Computed values

formula, symmetry, system, method, remark, result
Ca2ZrFeO6, Fm-3m, lattice parameters set to Ba2ZrFeO6 values, HSE, without LO-TO splitting, top optical phonon 738 cm-1
CaLa2Ir, R3m, pressure: 6 GPa, optB88-vdW, -, volume 30.1 Å³/atom
Zr2TiCu, P4_2/mmc, -, GGA-PBEsol, -, lowest optical phonon at the zone centre (negative if imaginary) 92.73 cm⁻¹
TiSi3C4, P-4m2, -, WC, -, mean electron mass 0.37 m_e
Pb3Ge2Si, P3m1, -, PBEsol+D3(BJ), -, volume 30.4 Å³/atom
B3As2Sb, Imm2, (010) plane strained biaxially by -1.2%, r²SCAN, without LO-TO splitting, top optical phonon 703 cm-1
Ta2CrIr, P4/mmm, (001) plane strained biaxially by -1.2%, GGA-PBEsol, -, "density of states within about 0.2 eV of the Fermi level 0.660 states/eV per atom; mean Fermi velocity 3.792 10⁵ m/s; energy relative to the unstrained cell 2.452 meV/atom; mean in-plane stress, positive in tension -2.284 GPa"
HfTaN, Pmn21, -, r²SCAN, -, phonon-limited resistivity at 300 K 25.4 μΩ cm
PbSi3, P-4m2, -, r²SCAN, "doubtful; metallic, and in good metals electrons carry most of the heat; the lattice part leaves out scattering by electrons, so may be too high", lattice thermal conductivity along the c axis at 300 K 30.29 W/(m K)
MnPt5, Cmmm, -, r²SCAN, -, lattice constant a 3.904 Å; lattice constant b 11.84 Å; lattice constant c 3.918 Å; density 18.89 g/cm³; mean distance to the nearest neighbour 2.740 Å
PuCl3, P6_3/m, (0001) plane strained biaxially by +3%, SOGGA, -, net moment 1.25 μB/atom
Sr2ZnGa3, Cm, -, GGA-PBEsol, -, phonon-limited resistivity at 300 K 37.5 μΩ cm